Simulation summary

r2SCAN predicts that S on C's site next to vanadium (V, which isn't a vacancy) on Si's site in 4H-SiC (space group P63mc) (in its lowest form at each charge) (remark: not checked against measurements) has an E(2+/1+) - E_VBM of 0.75 eV, a linear pressure coefficient of ε(+2/+1) − E_VBM of 8 meV/GPa and a pressure coefficient of EC − ε(+2/+1) of -6 meV/GPa.
optB88-vdW//rev-vdW-DF2 gives SiHCl₃(ads) → SiCl₃(ads) + H(ads) on Si-terminated NbSi₂(101̄2), CH₃-precovered at 7.8 nm⁻² (1.53 nm² cell) (remark: the same calculation in rev-vdW-DF2 missed its lab check on clean surfaces' barriers; the surface itself rearranges; the layer rearranges into a higher form than its reference, and a lower one may exist; may include a further rebuilding of the surface; the saddle is mainly another motion than the bond's breaking; the clean surface's value is doubtful) a TS energy shift, covered minus clean surface, gas-referenced of 1.03 eV.
LAK on r2SCAN geometries gives an O atom (bonded to 2 In and 2 Zn; 2.47 Å from the defect) at interstitial H (charge -1; as H on metal; nearest metals Ga at 1.6 Å, Zn at 1.9 Å, Zn at 3.1 Å, In at 3.2 Å and In at 3.3 Å) in amorphous mixed oxide of indium, gallium and zinc in the atomic proportions 2:1:3 (remark: such values missed their lab check; a learned potential made the glass; usually not the lowest form at this charge; includes a lasting rearrangement of the glass) a ¹⁷O NMR quadrupolar coupling parameter C_Q of 2.17 MHz.
PBEsol on HSE06 geometries predicts that La_Hf–La_Hf in HfO₂ (space group Pca2₁) (charge -1, spin 1/2, about C1 symmetry, nucleus: La with 8 O at 2.21 to 3.02 Å, part of the defect, 4.72 Å from the atom with the most spin) (remark: this charge is never the stable one; the defect's images may have set the spin's place; the electron may be partly the host's own) has an atomic spin population (Voronoi partitioning) of 0.012 electrons.
transition-state theory on RPBE with PBEsol's prefactor predicts that a single Pt adatom at a close-packed step of Ta(110) (remark: the same calculation in r2SCAN+rVV10 missed its lab check on barriers) has an interlayer mass-transport rate per path, hopping mechanism, downward, at 25 °C of 6.1e-05 s⁻¹, an interlayer mass-transport rate per path, hopping mechanism, downward, at 100 °C of 0.11 s⁻¹, an interlayer mass-transport rate per path, hopping mechanism, downward, at 250 °C of 620 s⁻¹ and an interlayer mass-transport rate per path, hopping mechanism, downward, at 400 °C of 72000 s⁻¹.
HSEsol gives F_O–Al_Ge in α-quartz GeO₂ (in its lowest form at each charge) (remark: the supercell may bias an open shell's anisotropy; not checked against measurements) a lowest of the three principal elastic dipole components, charge +1, Fermi level pinned to the VBM (positive = lattice dilation) of -0.7 eV, an intermediate principal value of the force dipole tensor (elastic dipole, positive for dilation of the crystal) in the +1 charge state, EF at the valence band top of 0.1 eV and a P_max(q = +1, EF = E_VBM), largest eigenvalue of the elastic dipole tensor (positive = expansion) of 1.6 eV.
r2SCAN+rVV10 predicts that the reaction Si-O + NH3 → Si-NH2 + H-O of one molecule with one Si-O bond in low-density amorphous SiO₂ (mean over 3 typical bonds) (remark: barely checked against measurements; the glass is a bond-switching model; probably about 0.2 eV too low, to judge by coupled cluster on molecules; at some sites the starting state may be no true minimum; at some sites it includes the molecule's move from another atom, where it may react more easily) has an energy barrier relative to the most stable pre-reaction complex at the bond of 2.08 eV.
DD-PBE0 on HSE06 geometries gives Zn_Ga–Li_Zn in ZnGaInO₄ (space group P2/m) (Ga and Zn ordered in rows, charge +1, spin 3/2, about C1 symmetry, nucleus: Ga with 5 O at 1.87 to 2.14 Å, 1.91 Å from the atom with the most spin) an atomic spin population (Voronoi partitioning) of -0.011 electrons.
r2SCAN+rVV10 gives the removal of one surface atom as GaH3(g) on initially clean GaAs(110) after adsorption of 5.9 H atoms per nm² (1.35 nm² cell) (remark: not checked against measurements; an upper bound) a ΔE_rem (minimum over sites found, any ligands supplied by the surface) of 3.98 eV.
r2SCAN+rVV10 gives the etch step CHF3(g) → CHF2 (on 1 O and 1 Ti) + F (on 1 Ti) (CHF3 breaking its C-F bond) on bare rutile TiO2(110) (1.15 nm² cell) (remark: sensitive to the slab's thickness) a ZPE correction to E_ads before reaction of 0.03 eV and a difference in zero-point vibrational energy between the product and the separated reactants of 0.01 eV.
PBEsol predicts that an individual In atom on the (0001) surface of Re (remark: the same calculation in r2SCAN+rVV10 missed its lab check on metal adatoms) has an Eb of the adatom relative to the free atom (negative = bound) of -3.345 eV.
HSE06 predicts that the point defect Bi_In in cubic InP (space group F4̄3m) (net spin 1 μB at charge +1 and 0 μB at charge 0) (remark: such values missed their lab check) has a FWHM at 0 K of the luminescence from electron capture by a centre of charge +1 of 0.15 eV and a photoluminescence linewidth at 0 K for recombination of a valence-band hole with the defect in charge state 0 of 0.14 eV.
r2SCAN+rVV10 predicts that the band of the antisymmetric C-H stretch of CH3 bonded to C (2 modes per cell) at the reacting site after the step N-H* + Si(nPr)(OMe)3 → N-Si(nPr)(OMe)2* + MeOH on β-Si₃N₄(0001) with NH₂ and NH coverages of 6.0 and 6.0 nm⁻² (1.5 nm² cell) (remark: such values missed their lab check in r2SCAN+rVV10; the product may have lower forms) has a harmonic vibrational frequency of the band's lowest mode of 3074 cm-1 and a harmonic frequency ω of the band's highest-frequency mode of 3082 cm-1.
HSE06 gives Hᵢ–V_Al in θ-Al₂O₃ (charge -1, spin 1/2, on the Al site with 4 O at a mean 1.77 Å, about Cs symmetry, nucleus: Al with 4 O at 1.75 to 1.80 Å, 4.32 Å from the atom with the most spin, mean of 2 alike) a quadrupole coupling constant CQ(²⁷Al) of 5.57 MHz, an EFG asymmetry parameter η of 0.68 and an atomic spin population (Voronoi partitioning) of 0.000 electrons.
r2SCAN+rVV10 predicts that a gain peak (mostly the antisymmetric C-H stretch of CH3 bonded to N; the higher in wavenumber of 2 such) in the infrared difference spectrum (after less before, reacting groups only, field normal to the surface, 20 cm-1 line width) of the step N-H* + Hf(NEtMe)4 → N-Hf(NEtMe)3* + HNEtMe on fully passivated Si(100)-2×1 with one NH₂ on each dimer atom along one side of the row and one H on each along the other (1.2 nm² cell) (remark: not checked against measurements; the product may have lower forms) has an IR intensity gain per cell, expressed as a single line of equal peak height of 20 km/mol.
RPBE//rev-vdW-DF2 gives CH₃CH₂OH* → CH₃CH₂O* + H* on Ru(0001) precovered with 9.8 CO/nm² (1.02 nm² cell) (remark: the barrier may be too high, as the path starts above the reactants' lowest state) a reverse reaction barrier with respect to separately adsorbed products of 1.10 eV and a TS energy shift, covered minus clean surface, gas-referenced of 0.59 eV.
r2SCAN + defect scattering theory gives P on Si's site near Si on Ti's site in TiSi (space group Pnma) (remark: not checked against measurements; only the initial slope, as a whole at.% may add far less) an orientationally averaged specific residual resistivity (dilute limit) of 70.2 μΩ cm per at.%, a residual resistivity increase per at.% of defects along [100], dilute limit of 74.1 μΩ cm per at.%, a residual resistivity increase per at.% of defects along [010], dilute limit of 64.4 μΩ cm per at.% and a specific residual resistivity along the c axis (dilute limit) of 72.1 μΩ cm per at.%.
RPBE//rev-vdW-DF2 gives the reaction Rh(MeCp)(chd)* → Rh(MeCp)* + chd* on Rh(211) precovered with 11.2 H per nm² (1.78 nm² cell, chd: 1,3-cyclohexadiene) (remark: an adsorbate's ring lies on the surface, and has nearly left its metal; DFT didn't follow the whole path; an earlier saddle may be higher; the reactant is unbound in this method, so this means little) an energy barrier for the surface reaction from the adsorbed initial state of 0.91 eV.
r2SCAN predicts that brittle cleavage along a (101̄0) sheet of Sb solutes occupying N lattice sites in AlN (space group P6₃mc) (wurtzite structure, 1.62 Sb per nm² or 1 per 4 primitive cells of the plane, neutral cell, cut between atomic planes 1.79 Å apart, with Al and N outermost on both sides, with Sb on the relaxed surface after cleaving) has a Bader charge on Sb of -1.81 e, a minimum Sb-Al distance of 2.533 angstrom and a z(Sb) − z(topmost host atom) of 1.35 angstrom.
PBEsol predicts that (100) twin-boundary diffusion of the O vacancy in monoclinic ZrO₂ (charge 0) (remark: the same calculation in r2SCAN missed its lab check; not relaxed in its magnetic state) has a segregation energy relative to the same defect in bulk ZrO₂ (negative = favourable) of 0.04 eV.
r2SCAN with HSE06 band edges gives the point defect Ptᵢ in Al₂MgO₄ spinel (space group Fd3̄m) (remark: a lower state may be missing; spin-orbit coupling matters here, and is left out; less sure for a partly filled d or f shell; an unsure finite-size correction; the host's gap may be too narrow; the guest may have taken a host atom's site) an E(4+/2+) - E_VBM of 2.33 eV and an E_CBM - E(4+/2+) of 4.85 eV.
rev-vdW-DF2 gives an ordered monolayer of the phosphonic acid C7H9O3P (R-PO(OH)2 → RPO3H* + ½ H2, R = benzyl) on pristine (100) face of TiN (3.74 molecules per nm², 1 per cell) (remark: this kind of calculation missed its lab check; such tilts were far too large) an angle between the chain axis and the surface normal of 51 degrees.
r2SCAN+rVV10//rev-vdW-DF2 gives the dissociation of adsorbed ZrF into adsorbed Zr and F on the Al-terminated (110) surface of D0₂₃-type ZrAl₃ (remark: this method puts whole depositions too far uphill) a reaction energy with each species adsorbed separately of 0.66 eV.
RPBE ΔSCF on r2SCAN+rVV10 geometries gives a Cl atom (bonded to W, and to 2 Mo of the surface) of intact adsorbed WOCl4 on pristine Mo(110) (coverage 0.89 per nm²) (remark: not checked against measurements; partly dissociated, with a bond stretched by over 18%; at best metastable, as a reacted form is lower) a Cl 2p3/2 binding energy shift relative to Cl bonded to W in gas-phase WOCl₄ (work function of the adsorbate-free surface added) of -2.31 eV.
ωB97M-V//ωB97X-D3(BJ) predicts that the product complex of the gas-phase ligand exchange SiH2(OCH3)2 + AlH3 → SiH3OCH3 + AlH2(CH3O) (singlet) (remark: not checked against measurements) has a H_rel (298 K, separated reactants as zero) of -126.6 kJ/mol.
binary-encounter-Bethe (BEB) theory on G0W0 levels//ωB97X-D3(BJ) predicts that gaseous GeMe3Et (name: ethyltrimethylgermane) (remark: this method missed its lab check) has a maximum total electron-impact ionization cross section of 19.8 Å².
DD-PBE0 on HSE06 geometries predicts that V_O–Ta_Hf in ZrHfO₄ (space group Pc) (polar orthorhombic phase, Hf and Zr in alternate (001) planes, charge -2, spin 1/2, on the O site with 1 Hf and 2 Zr at a mean 2.11 Å, about C1 symmetry, nucleus: O with 2 Zr at 2.03 to 2.16 Å and 1 Hf at 2.09 Å, 3.61 Å from the atom with the most spin) (remark: the sign means little, as η is near 1) has a ¹⁷O quadrupole coupling constant of 1.12 MHz.
r2SCAN on HSE06 geometries gives Zn_Ga–Mg_Ga in beta-Ga₂O₃ (charge 0, spin 1, on the Ga site with 4 O at a mean 1.84 Å and the Ga site with 6 O at a mean 2.00 Å, about C1 symmetry, nucleus: O with 2 Ga at 1.90 to 2.06 Å and 1 Zn at 2.01 Å, 3.15 Å from the atom with the most spin) (remark: the ground state is unsure) a ¹⁷O quadrupole coupling constant of -7.88 MHz and an atomic spin population (Voronoi partitioning) of 0.637 electrons.
r2SCAN gives H_i defect in amorphous In-W oxide, cation ratio In:W = 14:1 (remark: a learned potential made the glass; not checked against measurements; leaves out levels buried in the valence band; some of its traps are shallow in r2SCAN, and may ionise in a larger cell) a σ over sites of the occupied KS defect-level energy (q = -1, OH beside two trapped electrons) of 0.27 eV.
r2SCAN+rVV10 gives the removal of one surface atom as Ir(g) on O-covered Ir(111) at a coverage of 7.9 O atoms/nm², starting from the clean surface (0.76 nm² cell) (remark: not checked against measurements; an upper bound) a ΔE_rem (minimum over sites found, any ligands supplied by the surface) of 8.53 eV.
RPBE gives Si_Ge–Sb_Ge in Ge-I (at the measured lattice, charge +1, C3v symmetry) an average distance between the defect Si and its 3 neighbouring Ge atoms in a supercell of 64 lattice sites sampled at a single k-point of 2.395 angstrom.
LAK on r2SCAN geometries predicts that an In atom (bonded to 6 O; 3.92 Å from the defect) at an O vacancy (charge 0; the missing O was bonded to 2 In and 1 Ga; nearest metals Ga at 1.6 Å, In at 1.9 Å, In at 2.6 Å, Ga at 3.1 Å and In at 3.6 Å) in amorphous oxide of In and Ga in the atomic ratio 2:1 (remark: such values missed their lab check, which had only other elements; a learned potential made the glass) has a ¹¹⁵In quadrupolar coupling constant C_Q of -203 MHz.